Computed values

## HfZrO4 in P21, Na on Zr's site, an ordered alloy
HSE06 results
remark: this charge state isn't settled
nearest-neighbour Na–O distance, charge state -3: 2.18 Å
Δr(Na) from the lattice site, q = -3: 0.06 Å